1. bare Ir(111) surface, ordered monolayer of the carboxylic acid C5H10O2 (R-COOH → RCOO* + ½ H2, R = butyl), Γ = 5.24 molecules nm⁻², 1/cell: rev-vdW-DF2 (remark: not checked against measurements) work function of the uncoated surface 5.79 eV
2. unsupported (001) nanosheet comprising 6 cationic layers of m-ZrO2 (P21/c), 2×1 cell, bare, 1 Sr on Zr sites and 1 O vacancy per 54 Å² cell, dopants in the middle layers: r2SCAN on r2SCAN+rVV10 geometries (remark: not checked against measurements; the doped film is only metastable) solution energy (taking up rock-salt SrO and giving off monoclinic ZrO2) 1.055 eV per Sr, magnitude of the change on doping in the vacuum-level step 0.58 eV
3. rutile titanium(IV) oxide, Rh substituting for Ti (Rh_{Ti}), overall spin moment 1 μB when the defect charge is 0, 0 μB when it is -1: HSE06 (remark: depends on the cell's size; such values missed their lab check) relaxation energy (charge 0, from the geometry of charge -1) 0.69 eV, Huang Rhys factor (charge 0, from the geometry of charge -1) 16, effective phonon energy (charge 0, along the 0/-1 configuration coordinate) 33 meV, relaxation energy (charge -1, from the geometry of charge 0) 0.70 eV, Huang Rhys factor (charge -1, from the geometry of charge 0) 16, effective phonon energy (charge -1, along the 0/-1 configuration coordinate) 34 meV
4. ferroelectric lithium metatantalate (space group R3c), Co at an interstitial site (Co_{i}): r2SCAN (remark: a lower state may be missing) local moment on the Co atom (charge +1, in its PAW sphere) 1.96 μB
5. amorphous InGaZnO4 with 6.9 OH per nm², band of the O-H stretch of hydrogen-bonded OH bonded to Al and In (one mode per cell) at the reacting site before the step O-H* + O-AlCl2* → (O)2AlCl* + HCl (earlier: AlCl3 monomer binds at O-H and loses Cl as HCl), 1.2 nm² cell: PBEsol (remark: such values missed their lab check in r2SCAN+rVV10; one small patch, and a learned potential made the glass; other bonds also changed, which the equation doesn't show) harmonic wavenumber 2655 cm-1
6. unsupported 5-cation-layer Hf0.5Zr0.5O2 (211) slab cleaved from the antipolar Pbca phase, planes indexed in a 10.0 × 5.2 × 5.1 Å lattice, alternating hafnium and zirconium planes, NH replacing oxygen at 4 site(s) per 90 Å² on each face: one-shot HSE06 on r2SCAN+rVV10 orbitals and geometries (remark: not checked against measurements; sensitive to the arrangement of H) change in ionisation energy from the bare film (from the bulk band edge, mean of both faces) -0.93 eV
7. diamond cubic Si (space group Fd-3m), Ga on Si's site next to interstitial Mn, charge 0, spin 2, about Cs symmetry: r2SCAN on HSE06 geometries net spin on all the Ga atoms 0.06 electrons, net spin on all the Mn atoms 3.62 electrons, net spin on all the Si atoms 0.33 electrons
8. β-Ga2O3(010) slab with a fluorinated surface holding 11.6 F per nm², ligand transfer F* + AlCl3 → Cl* + AlFCl2, which hands Cl to a top Ga atom (originally bonded to 3 F and 2 O), in-plane supercell area: 1.37 nm2: HSE06-D3(BJ)//r2SCAN+rVV10 (remark: r2SCAN+rVV10 missed its lab check on barriers; a higher saddle may lie on the way; a more strongly bound state lies off this path; the surface is metastable, as it has a lower form) overall barrier (largest rise from any state to a later one, desorption included) 1.90 eV
9. IrAl (space group Pm-3m), Ge diffusion by exchange with a vacancy, replacing iridium, with an iridium-site vacancy as its partner: PBEsol on r2SCAN geometries (remark: not checked against measurements; an upper bound; activation energies built on it missed their lab check) migration barrier (in all three dimensions) 4.44 eV, top of the highest hop in which the guest moves (above the lowest guest-vacancy pair) 1.11 eV
10. amorphous Al2O3 on single-layer MoS2, S on O's site (charge 0; 1.0 Å into the amorphous Al2O3 from the interface; nearest its centre are S at 0.0 Å, Al at 2.2 Å and Al at 2.3 Å) in a stack: PBEsol on HSE06+D3(BJ) geometries (remark: atoms' shifts narrowly missed their lab check; one small model of the interface) initial-state Al 2p binding-energy shift caused by the defect (one atom 3.5 Å from the defect's centre) 0.02 eV
11. unpassivated Ge(100) p(2×2) surface with buckled dimers, reaction H2O → OH* + H* (dissociative adsorption), 1.28 nm² simulation cell: transition-state theory on rev-vdW-DF2//r2SCAN+rVV10 (remark: r2SCAN+rVV10 missed its lab check on barriers) log10 of the rate constant of crossing the barrier in s⁻¹ (from the adsorbed state, 300 °C) 6.6, log10 of the rate constant of crossing the barrier in s⁻¹ (from the adsorbed state, 400 °C) 7.4
12. alpha-Al2O3 (space group R-3c), Te on O's site, net spin 0 μB at charge +4 and 1 μB at charge +3: r2SCAN (remark: it has rearranged away from the named sites; one charge is never the lowest (negative U); an unsure charge correction; such values missed their lab check) relaxation energy (charge +4, from the geometry of charge +3) 1.46 eV, Huang Rhys factor (charge +4, from the geometry of charge +3) 36, effective phonon energy (charge +4, along the +4/+3 configuration coordinate) 33 meV, relaxation energy (charge +3, from the geometry of charge +4) 1.56 eV, Huang Rhys factor (charge +3, from the geometry of charge +4) 38, effective phonon energy (charge +3, along the +4/+3 configuration coordinate) 34 meV
13. In-Ga-Zn oxide (amorphous, 1:2:1 metal atomic ratio), O atom (bonded to 1 In and 2 Ga; 3.18 Å from the defect) at an O vacancy holding two H (charge 0; as two H on metals; the missing O was bonded to 1 In, 1 Ga and 1 Zn; nearest metals Zn at 1.8 Å, Ga at 2.1 Å, In at 2.6 Å, Ga at 3.1 Å and Ga at 3.2 Å): r2SCAN (remark: not checked against measurements; a learned potential made the glass; with the core hole its sign may differ) initial-state O 1s binding-energy shift (relative to its element's mean in the defect-free film) -0.12 eV, initial-state O 1s binding-energy shift (relative to the same atom without the defect) 0.04 eV
14. β-Si3N4 (0001) surface with NH2 and NH coverages of 6.0 and 6.0 nm⁻², loaded with 5.3 nm⁻² HCl, one impact of a neutral 25 eV Ar atom, along the normal, aimed 0.1 Å from the highest Si atom, closest distance of the line 1.22 Å to H 4.1 Å above the top and 0.33 Å to H 3.1 Å above the top, with the slab at 0 K, depths taken from the host's highest atom, positive beneath, negative above: r2SCAN molecular dynamics (remark: the total energy wasn't well conserved; one trajectory, not a mean) kinetic energy of the projectile (at 1.2 fs) 25.01 eV, kinetic energy of the projectile (at 7.1 fs) 24.97 eV, kinetic energy of the projectile (at 13 fs) 24.34 eV, kinetic energy of the projectile (at 19 fs) 21.00 eV, kinetic energy of the projectile (at 24 fs) 15.35 eV, kinetic energy of the projectile (at 26.5 fs) 12.88 eV
15. initially clean m-ZrO2(001) after O → 2 Br exchange at 0.9 O/nm² (rearranged structure), in-plane supercell area: 1.07 nm2: r2SCAN+rVV10 mean Bader charge before the modification (surface Zr bonded to 1 Br of the added atoms) 2.62 e, mean Bader charge after the modification (surface Zr bonded to 1 Br of the added atoms) 2.58 e, mean length of the intact back bonds to O before the modification (surface Zr bonded to 1 Br of the added atoms) 2.104 Å, mean length of the intact back bonds to O after the modification (surface Zr bonded to 1 Br of the added atoms) 2.089 Å
16. Si_Ga point defect close to the interface of amorphous SiO2 on amorphous InGaZnO4, 0.7 Å into the amorphous InGaZnO4 from interface 2, at a site bonded to 4 O, Fermi level at the VBM of amorphous InGaZnO4, against Si and α-Ga: HISS (remark: one site in one model; a hybrid's energy for a metal is a doubtful reference; not checked against measurements) formation energy (charge +1) -5.09 eV
17. Langmuir–Hinshelwood step MoI4* + H* → MoI3* + HI* on H-precovered (14.8 H per nm²), Si-terminated Mo3Si(110), periodic surface cell of 1.35 square nanometres: RPBE//rev-vdW-DF2 (remark: the layer rearranges into a higher form than its reference, and a lower one may exist; an adsorbed state may be short-lived; the barrier may be far too high, as the path may not begin at the reactant's lowest pose; only an estimate, as no saddle converged) activation barrier from the separately adsorbed reactants 2.20 eV
18. bare (10-10) face of AlN, reaction Si2H6(g) → SiH3* + SiH3* (dissociative adsorption; SiH3 goes to the N atom and SiH3 to the Al atom) at two top atoms that face each other across a trough (bare Al and bare N), computational cell spanning 1.23 nm^2: r2SCAN+rVV10 (remark: other bonds change too; the product isn't quite the equation's) zero-point correction to the reaction energy (from the separated reactants to the product) 0.06 eV
19. the third transition state in the aqueous cleavage of the Sc-O bond of Sc(OH)F(H2O)-OSc(OH)2(H2O) (a cluster model of Sc2O3) by H3PO4, 3 further explicit waters, etchant at 1 mol/L, a path on which the metal first binds the new group; at this point: Sc-O breaks: B3LYP-D4/C-PCM Sc-O distance (bond to the leaving group) 2.782 Å
20. vapor-phase conversion of SiH(CH3)3 and SiH3N(CH3)2 into SiH(CH3)2(N(CH3)2) and SiH3CH3 via exchange of ligands: PW6B95-D3(BJ)//ωB97X-D3(BJ) (remark: not checked against measurements) reaction enthalpy at 298 K -5.7 kJ/mol
21. rutile GeO2 (P42/mnm) with Sb on 4.17% of the Ge sites (1.5×10²¹ cm⁻³), periodic array of neutral dopants, at the undoped r2SCAN lattice, no spin-orbit coupling: TASK on r2SCAN geometries (remark: not checked against measurements) number of free electrons per dopant 1
22. sinoite (disilicon dinitride oxide), Ni substituting for Si (Ni_{Si}), charge -1, spin 3/2, about C1 symmetry, nucleus: N with 2 Si at 1.68 Å and 1 Ni at 1.88 Å, 1.88 Å from the atom with the most spin, mean of 2 alike: DD-PBE0 on HSE06 geometries isotropic ¹⁴N hyperfine coupling a 13.0 MHz, axial ¹⁴N hyperfine coupling b (A∥ = a + 2b) 2.03 MHz, quadrupole coupling eQVzz/h of ¹⁴N -1.72 MHz, net spin on the atom (in its Voronoi cell) 0.184 electrons
23. a bilayer of GaSe-type GaInS2 (S-In-Ga-S from the bottom) on SnSe2 in AbC AbbA stacking, sites lettered from the bottom, anions in capitals, strained to a common lattice: HSE06 on r2SCAN+rVV10 geometries (remark: not checked against measurements) theoretical band gap 1.40 eV
24. a-In-Ga-O (cation ratio In:Ga = 1:5), O atom (bonded to 3 Ga; 2.79 Å from the defect) at an O vacancy holding one H (charge -1; as H on metal; the missing O was bonded to 1 In and 2 Ga; nearest metals Ga at 1.4 Å, Ga at 1.6 Å, In at 2.4 Å, Ga at 2.8 Å and Ga at 3.4 Å): HSE06 on r2SCAN geometries (remark: such values missed their lab check; a learned potential made the glass; metals trap two of the electrons, and in HSE06 such forms are almost never as stable as charge +1) quadrupole coupling C_Q of ¹⁷O 5.85 MHz